First-principles data

We ran PBEsol ΔSCF on r2SCAN+rVV10 geometries on a surface F atom (bonded to Al; 0.1 Å below the adsorbate-free surface's top heavy atom; F-Al 1.67 Å; one of 3 alike) beside intact adsorbed SiMe3Cl on AlN(0001) with 3/4 ML of F (1 ML = one per top-layer Al atom) (coverage 1.00 × 10¹⁴ cm⁻²) (remark: its lab check passed, but had no case like this; the slab has an unscreened polarization field; the slab's own field lowers the top's lines by roughly 0.55 eV against the substrate's; at best metastable, as a reacted form is lower; a bond of the surface opens) and found that its F 1s binding energy (referenced to the vacuum level of the adsorbate-free surface, calibrated to one measured line) is 690.45 eV.

We ran PBEsol ΔSCF on r2SCAN+rVV10 geometries on an F atom (bonded to W, and to Al of the surface; one of 3 alike) of intact adsorbed WF6 on bare Al(111) slab (coverage 0.91 × 10¹⁴ cm⁻²) (remark: its lab check passed, but had no case like this; partly dissociated, with a bond stretched by over 18%; at best metastable, as a reacted form is lower) and found that its EB(F 1s) (EF = 0, calibrated to one experimental line) is 685.18 eV.

When an F atom (no bond to the surface; accepting 3 H bonds from N) of reacted HF (split into F (with no bond to the surface) and H (on N)) on GaN(10-10) with coadsorbed NH2 and H, one on each first-layer Ga and N atom, respectively (coverage 1.01 × 10¹⁴ cm⁻²) is calculated with PBEsol ΔSCF on r2SCAN+rVV10 geometries (remark: its lab check passed, but had no case like this; other products may be lower), the F 1s binding energy (referenced to the vacuum level of the adsorbate-free surface, calibrated to one measured line) is 686.90 eV.

We ran r2SCAN ΔSCF on r2SCAN+rVV10 geometries on an F atom (bonded to Si of the surface) of reacted NF3 (split into FN (on Ge and Si), F (on Si) and F (on Ge)) on (100)-oriented Si0.5Ge0.5 in the 2×1 dimer reconstruction with one chemisorbed Cl at every dimer atom (coverage 0.82 × 10¹⁴ cm⁻²) (remark: one random arrangement of the alloy; other products may be lower) and found that its F 1s binding energy (referenced to the vacuum level of the adsorbate-free surface, calibrated to one measured line) is 691.55 eV.

When an F atom (bonded to Hf of the surface; accepting an H bond from O) of reacted XeF2 (split into Xe (with no bond to the surface) and 2 × F (on Hf)) on hydroxylated (-111) facet of m-HfO2 bearing 2.3 terminal and 2.3 bridging OH groups plus 2.3 adsorbed H2O per nm² (coverage 0.76 × 10¹⁴ cm⁻²) is calculated with r2SCAN ΔSCF on r2SCAN+rVV10 geometries (remark: its lab check passed, but had no case like this; other products may be lower), the F 1s binding energy (referenced to the vacuum level of the adsorbate-free surface, calibrated to one measured line) is 688.45 eV.

When an added F atom (bonded to 2 In at 2.10 to 2.14 Å with an angle of 106°; 1.0 Å into the amorphous InGaZn4O7 from the interface) at an O vacancy with added F (charge +1; 1.0 Å into the amorphous InGaZn4O7 from the interface) in a stack of amorphous Al2O3 on amorphous InGaZn4O7 is calculated with r2SCAN ΔSCF on HSE06 geometries (remark: atoms' shifts narrowly missed their lab check; one small model of the interface; includes a wider rearrangement of the stack), the F 1s peak position (binding energy, amorphous InGaZn4O7 VBM at zero, calibrated to one experimental peak) is 683.64 eV.

When an F atom (bonded to 2 Ga of the surface) of reacted MoF6 (split into F4Mo (on Ga and O) and 2 × F (on Ga)) on bare β-Ga2O3(010) (coverage 0.73 per nm²) is calculated with PBEsol ΔSCF on r2SCAN+rVV10 geometries (remark: its lab check passed, but had no case like this; the surface is metastable, as it has a lower form; other products may be lower), the F 1s binding energy (referenced to the vacuum level of the adsorbate-free surface, calibrated to one measured line) is 691.20 eV.

We ran HSE06 ΔSCF on an added F atom (bonded to 3 Al at 1.77 to 1.95 Å; 0.5 Å into the amorphous Al2O3 from the interface) at an O vacancy with added 2 F (charge 0; 0.9 Å into the amorphous Al2O3 from the interface) in a stack of amorphous Al2O3 on β-Ga2O3(-201) (remark: atoms' shifts narrowly missed their lab check; one small model of the interface; the glass has partly ordered) and found that its core-level F 1s binding energy (from the valence band maximum of β-Ga2O3, calibrated to one measured line) is 683.75 eV.

We ran r2SCAN ΔSCF on r2SCAN+rVV10 geometries on an F atom (bonded to In of the surface; one of 2 alike) of reacted SF6 (split into F3S (with no bond to the surface), 2 × F (on In) and F (on P)) on clean (110)-oriented InP surface (coverage 0.68 × 10¹⁴ cm⁻²) (remark: its lab check passed, but had no case like this; other products may be lower) and found that its F 1s binding energy (referenced to the vacuum level of the adsorbate-free surface, calibrated to one measured line) is 688.97 eV.

We ran r2SCAN ΔSCF on r2SCAN+rVV10 geometries on an F atom (bonded to C; one of 3 alike) of intact adsorbed hexafluorobutadiene on bare W(110) (coverage 0.88 per nm²) (remark: its lab check passed, but had no case like this; at best metastable, as a reacted form is lower) and found that its EB(F 1s) (EF = 0, calibrated to one experimental line) is 685.88 eV.

We ran PBEsol ΔSCF on r2SCAN+rVV10 geometries on an F atom (in a molecule with no bond to the surface; bonded to Cl) of intact adsorbed ClF3 on α-cristobalite SiO2(101) surface with 2.4 OSi(CH3)3 and 2.4 OH groups per nm² (coverage 0.61 × 10¹⁴ cm⁻²) (remark: its lab check passed, but had no case like this; one of several forms of this termination; at best metastable, as a reacted form is lower; less sure, as electrons probably drifted into a level that the hole pulls down; a charge-transfer final state, so the main line may lie higher) and found that its F 1s binding energy (referenced to the vacuum level of the adsorbate-free surface, calibrated to one measured line) is 692.02 eV.

When an F atom (in ClF, which has no bond to the surface; bonded to Cl) of reacted ClF3 (split into ClF (with no bond to the surface), CH3F (with CH3 from the slab, with no bond to the surface) and F (on Si)) on CH3-terminated Si(111) (one CH3 per surface Si atom) (coverage 0.87 × 10¹⁴ cm⁻²) is calculated with PBEsol ΔSCF on r2SCAN+rVV10 geometries (remark: other products may be lower; less sure, as electrons probably drifted into a level that the hole pulls down; a charge-transfer final state, so the main line may lie higher), the F 1s binding energy (referenced to the vacuum level of the adsorbate-free surface, calibrated to one measured line) is 688.86 eV.

When an added F atom (bonded to 1 Ti at 2.03 Å and 2 Hf at 2.10 to 2.24 Å; 1.7 Å into the amorphous HfO2 from the electrode's outer plane) at interstitial F (1.7 Å into the amorphous HfO2 from the electrode's outer plane) in a stack of amorphous HfO2 between TiN(001) electrodes is calculated with PBEsol ΔSCF on r2SCAN geometries (remark: atoms' shifts narrowly missed their lab check; one small model of the interface; the stack has a lower, rebuilt form; includes a wider rearrangement of the stack; atoms move off their sites; the oxide's binding energies are probably too high), the F 1s core-electron binding energy (CEBE) from the Fermi level, with one-line calibration to experiment is 686.24 eV.

We ran RPBE ΔSCF on r2SCAN+rVV10 geometries on an F atom (bonded to Ti) of intact adsorbed TiF4 on bare Ru(0001) slab (coverage 0.99 × 10¹⁴ cm⁻²) (remark: its lab check passed, but had no case like this) and found that its EB(F 1s) (EF = 0, calibrated to one experimental line) is 683.87 eV.

When an F atom (bonded to Si of the surface; F-surface Si 1.59 Å; one of 3 alike) of reacted SF6 (split into F2S (on N) and 4 × F (on Si)) on bare (0001)-oriented β-Si3N4 surface (coverage 0.67 × 10¹⁴ cm⁻²) is calculated with PBEsol ΔSCF on r2SCAN+rVV10 geometries (remark: its lab check passed, but had no case like this; the surface is metastable, as it has a lower form; other products may be lower), the F 1s binding energy (referenced to the vacuum level of the adsorbate-free surface, calibrated to one measured line) is 691.47 eV.

We ran HSE06 ΔSCF on r2SCAN+rVV10 geometries on a surface F atom (bonded to Ti, and to Mo of the adsorbate; level with the adsorbate-free surface's top heavy atom) beside reacted MoO2Cl2 (turned into Cl2FMoO2 (with F from the slab, on F and Ti)) on fluorinated anatase TiO2(101), with 5.2 terminal F and 5.2 bridging F per nm² (coverage 0.86 × 10¹⁴ cm⁻²) (remark: its lab check passed, but had no case like this; other products may be lower) and found that its F 1s binding energy (referenced to the vacuum level of the adsorbate-free surface, calibrated to one measured line) is 691.52 eV.